DFT results

* Ca2Pd2Bi (C2/c, #15): r2SCAN+SOC (remark: doubtful: it includes the strain energy of another functional's geometry) ΔEf -0.8 eV per atom
* Ta3Cu (Pm-3n, #223), neutral Ta_Cu, 32-site supercell, μ_Ta at the Ta-rich limit: PET-OMat-S (machine-learned potential) formation enthalpy 0.3 eV
* La2Rh4GaSn3 (C222, #21), Pb_Sn (4-fold site), 1 in every 9 substituted: MACE-MPA-0 (machine-learned potential) ΔE_sub 1.0 eV
* LaRuSi2 (P21/m, #11), Au_Ru, 1 in every 8 substituted: r²SCAN length of lattice vector a 4.545 Å, unit-cell parameter b 4.153 Å, unit cell dimension c 8.376 Å, ⟨dNN⟩ (dopant site, 5-fold coordination) 2.564 Å, atomic volume change ΔΩ/Ω0 1.022 %
* Ca2MgIn6, (10-10) film, about 11 Å thick (on the ordered crystal's own axes), with Ga for the outermost In: HSE06 work function 3.4 eV
* LaNiSiN (P4/nmm, #129): r2SCAN+rVV10 average volume per atom 15 Å³ per atom
* CaRuP, (100)-oriented slab, ca. 12 Å thick, in the ordered crystal's own setting, outermost Ca sites occupied by Mg: HSE06 calculated Eg 0.0 eV
* ZrTaW2C4 (P21/m), (010) surface, 6.2 Å film: r2SCAN+D3(BJ)+SOC work function 3.9 eV
* RbLiZnTeS (C2221): HSE06 calculated Eg 2.9 eV
* InGaZnO4 (R3m, #160), Zr_Zn, 1 in every 7 substituted: PBEsol (remark: doubtful) ΔE_sub -2.8 eV
* Y2V2O7(110) (C2/m, #12), 5.3 Å thick: HISS (remark: doubtful: the cells may be in different spin or electronic states, so their differences needn't come from the stated change) calculated Eg 3.3 eV
* Hf2NiCu3Al2(11-20) (P3m1, #156), 4.1 Å thick: r2SCAN+rVV10 (remark: doubtful: it includes the strain energy of another functional's geometry) surface energy per unit area 2.2 J m-2
* Zr4Co7Ge6 (Im-3m, #229), Ga_Co (6-fold site), 1 in every 14 substituted: r²SCAN ΔE_sub 2.0 eV
* Zr2S3 (R-3, #148), Sc_Zr (site 2 of 3), 1 in every 16 substituted: r2SCAN+SOC average DOS within approximately ±0.4 eV of the Fermi level 0.405 states/eV per atom
* Rh2O3(II)-type Ga2O3(010), 7.5 Å thick: LDA E_vac − E_VBM 6.9 eV
* Sc3HfAl8 (P3m1, #156), neutral C_i, 36-atom simulation cell: HSE12s average DOS within approximately ±0.4 eV of the Fermi level 0.378 states/eV per atom
* CrPS3Te (C2/m, #12), nanosheet, 1L: HSE06 directionally averaged hole effective mass (harmonic mean) 1.165 m0, maximum spin magnetic moment on a single atom 2.994 Bohr magnetons
* Al8PAs3Sb4 (C2, #5), neutral F_i, pure-element reservoirs, 32-atom supercell: LAK (remark: doubtful: it includes the strain energy of another functional's geometry) formation enthalpy -2.8 eV
* ScIrGa2(001) (P21/m, #11), 14.4 Å thick: r²SCAN work function 3.4 eV
* SnPt4Se10 (P-3m1), Pb substituting for Sn, 1 in 4: optPBE-vdW average DOS within approximately ±0.4 eV of the Fermi level 0.222 states/eV per atom
* CaAu6Ga2 (P-31m, #162), neutral V_Ga, pure-element reservoirs, 27-atom supercell: SevenNet-0 (machine-learned potential) formation enthalpy 0.9 eV
* NbVO5 (Pnma, #62), Hf_V, 1 in every 4 substituted: vdW-DF-C09 (remark: doubtful: it includes the strain energy of another functional's geometry) ΔE_sub 0.4 eV
* Ir2MnTe6, (010)-oriented slab, ca. 8 Å thick, in the ordered crystal's own setting, outermost Ir sites occupied by Rh: HSE06 magnetization M 0.4 μB/atom
* ScRhPtIn(100) (I-4m2, #119), 10.7 Å thick: r²SCAN mean NN distance 2.722 Å, extent of the slab's atomic coordinates along the surface normal 9.280 Å, minimum distance between any two atoms 2.560 Å